Computed values

Task: estimate the r2SCAN+rVV10 result for an isolated slab with 6 metal-atom layers built from bulk antipolar Pbca Hf0.5Zr0.5O2 in the (100) orientation (Miller indices referred to a 10.0 × 5.2 × 5.1 Å cell, alternating Hf and Zr planes, under -1.5% biaxial strain, clean surfaces) (remark: not checked against measurements).
Answer: vertical distance from cation layer 1 to cation layer 2, counted from the face where the vacuum level is higher 2.612 Å, vertical distance from cation layer 2 to cation layer 3, counted from the face where the vacuum level is higher 2.716 Å, vertical distance from cation layer 3 to cation layer 4, counted from the face where the vacuum level is higher 2.354 Å, vertical distance from cation layer 4 to cation layer 5, counted from the face where the vacuum level is higher 2.726 Å and vertical distance from cation layer 5 to cation layer 6, counted from the face where the vacuum level is higher 2.309 Å

Q: What does r2SCAN+rVV10 give for a free-standing HfO2 slab (parent phase: non-polar orthorhombic Pbcn, orientation: (110), cation layers: 6) (Miller indices referred to a 4.9 × 5.7 × 5.2 Å cell, clean surface) (remark: not checked against measurements)?
A: The interlayer spacing between cation layers 1 and 2 (numbered from the surface, averaged over both faces) is 3.700 Å, the interlayer spacing between cation layers 2 and 3 (numbered from the surface, averaged over both faces) is 3.705 Å and the interlayer spacing between cation layers 3 and 4 (numbered from the surface, averaged over both faces) is 3.711 Å.

Q: What does r2SCAN+rVV10 give for a free-standing (111) film of 5 cation layers cut from monoclinic (P21/c) ZrO2 (with 6 H2O taken up on each face per 49 Å² cell) (remark: not checked against measurements)?
A: The interlayer spacing between cation layers 1 and 2 (numbered from the surface, averaged over both faces) is 2.841 Å and the interlayer spacing between cation layers 2 and 3 (numbered from the surface, averaged over both faces) is 2.850 Å.